Calculated properties

According to GGA-PBEsol, Cs2TiF4Cl2 (space group C2/m) (+1.6% biaxial strain in the (001) plane) has a strain energy per atom of 0.849 meV per atom and an average in-plane stress (σxx + σyy)/2 (tensile > 0) of 0.311 GPa.
At the GGA-PBEsol level, AlInMgO₄ (space group Imma) shows a lowest zone-centre optic mode frequency (negative when imaginary) of 104.4 1/cm, a mean electronic dielectric constant ε∞ of 3.634 and an isotropically averaged refractive index n(λ → ∞) of 1.906.
According to r²SCAN+rVV10, Sn₃TeSe₅ (space group R3) (+1.5% (0001) biaxial strain) has a length of lattice vector a of 6.813 angstrom, a cell parameter along the c axis of 18.70 angstrom, a ρ of 5.822 g/cm3, a mean nearest-neighbour (NN) spacing of 2.748 angstrom, a minimum first-shell distance around Sn of 2.726 angstrom and a distance from tin to the furthest atom in its first coordination sphere of 2.918 angstrom.
At the GGA-PBEsol level, Rb₄Sn₃GeSb₂Bi₂ (space group Cm) shows a mean interatomic distance between tin and its 3 nearest neighbouring atoms of 2.945 angstrom and a mean interatomic distance between germanium and its 3 nearest neighbouring atoms of 2.794 angstrom.
At the HSE06 hybrid DFT level, GeSi₅C₂ (space group Pmm2) (ε_[100] = +3.6%, uniaxial) shows a volume per atom of 15.1 Å3/atom.
According to HISS, PtBa₃O₄ (space group I4/mmm) has a theoretical smallest direct gap of 3.558 eV.
According to HSE06 hybrid DFT, Mg₂NaRbAs₂ (space group P4mm) has a theoretical smallest direct gap of 1.531 eV.
According to r2SCAN meta-GGA, Sn₂GaTi₆ (space group P-62m) has a DOS within ~0.2 eV of EF of 0.773 states/eV per atom.